Computed values

* aqueous cleavage of the Si-O bond of Si(OSi(OH)3)2F-OSi(OH)3 (a cluster model of SiO2) by water (helped by H3PO4), 3 further explicit waters, etchant at 1 mol/L, associative path: ωB97M-V/SMD//B3LYP-D4 (remark: this method missed its lab check; in ωB97M-V/SMD it lies below a neighboring minimum, so is no barrier from that side) free energy of the Si–O bond-forming transition state TS1 relative to the isolated reactants at 25 °C 52.4 kJ/mol, free energy of the hydrogen-transfer transition state TS2 with respect to the isolated reactants at 25 °C 55.1 kJ/mol, G_rel of the 3rd TS (H transfer, T = 25 °C, zero at separated reactants) 54.6 kJ/mol
* germanium–hydrogen bond cleavage by HF in aqueous media for germanium modeled as a Ge(GeH3)(OH)2–H cluster, 3 further explicit waters, etchant at 1 mol/L, associative path: ωB97M-V/C-PCM//B3LYP-D4 (remark: this method missed its lab check; in ωB97M-V/SMD it lies below a neighboring minimum, so is no barrier from that side) free energy of TS1 with respect to the isolated reactants at 25 °C (Ge–F formation with 2 H transfers) 57.8 kJ/mol